First-principles data

Compound; Symmetry; System; Functional; Remark; Mean defect scattering rate of 1 THz phonons [ns⁻¹]
beta-gallium oxide; C2/m, #12; As substitutional on O, three-coordinate oxygen site (two Ga_tet neighbors), defect charge +1, electron–phonon scattering not included, 1 × 10²⁰ defects per cm³; r2SCAN + T-matrix and Boltzmann transport; "this method missed its lab check on dopants that give free carriers; the defect's scattering is probably a little low; the longest shear waves are probably too slow"; 0.48